{"compound": "Ge1 Ni9 Pb2", "space_group": "P-3m1", "method": "HSE12", "remark": "doubtful: it includes the strain energy of another functional's geometry", "energy of mixing from Ni3Ge and Ni3Pb in the Pm-3m structure [meV/atom]": 27.64}